Computed values

crystal  space group  system  method  remark  substitution energy [eV]
WCrFeAl  #216  Ga_Al defect, 1 in 8  PBEsol  -  0.41
MgCd2Hg2S5  I-4m2  Al substituting for Mg, 1 in 5  SevenNet-0 (machine-learned potential)  -  -0.11
NbIr3  Pm-3m  Mo substituting for Ir, 1 in 24  PBEsol  -  0.95
AgHg₂InS₄  #8  Al_Hg defect (site 1 of 2), 1 in 8  LDA  doubtful: it includes the strain energy of another functional's geometry  -1.49
In3S4  I41/amd  W substituting for In (6-fold site), 1 in 12  HSE06  doubtful: it includes the strain energy of another functional's geometry  0.55
Sr₃Mg₂In₉  #12  Si_In defect (8-fold site), 1 in 18  PBEsol  -  0.79
UNiSn  F-43m  Zn substituting for Ni, 1 in 8  r2SCAN  doubtful: the cells may be in different spin or electronic states, so their differences needn't come from the stated change  -0.78
InAl5N5As  P3m1  Sn substituting for In, 1 in 4  PBEsol  -  0.32
ZnCN₂  #5  Ge_C defect, 1 in 8  HSE06  -  3.50
chalcopyrite AgAlTe2  -  Bi-on-Al substitution, 1 out of 8  LDA  doubtful: it includes the strain energy of another functional's geometry  1.67
CsMnAs  #129  Li_Mn defect, 1 in 8  HSE06  doubtful: it includes the strain energy of another functional's geometry  0.12
RuAl₆  #63  Pb_Al defect (site 3 of 3), 1 in 24  OFR2  doubtful: it includes the strain energy of another functional's geometry  1.86
monoclinic RbNbOBr4  C2, no. 5  K-on-Rb substitution, 1 in 4  MACE-MPA-0+D3(BJ) (machine-learned potential)  -  0.02
Cs2Rb2OBr2  I4/mmm  S substituting for O, 1 in 5  r²SCAN+D3(BJ)  doubtful: it includes the strain energy of another functional's geometry  0.84
Nb2BGe  P63/mmc  Si substituting for Ge, 1 in 8  PBEsol  doubtful  -0.04
Sc₂MnPd₉  #123  Hf_Sc defect, 1 in 4  WC  doubtful: it includes the strain energy of another functional's geometry  -0.20